Calculated properties

ordered ZnSe0.25S0.75 in P-43m, Zr_Zn defect, alloy with an ordered atomic arrangement
functional: DD-RSH-CAM
distance between Zr and its nearest neighbor S in the +2 charge state: 2.41 Å
zirconium displacement from the lattice site in the +2 charge state: 0.05 Å
distance between Zr and its nearest neighbor S in the +1 charge state: 2.46 Å
zirconium displacement from the lattice site in the +1 charge state: 0.10 Å
distance between Zr and its nearest neighbor S in the 0 charge state: 2.52 Å
zirconium displacement from the lattice site in the 0 charge state: 0.09 Å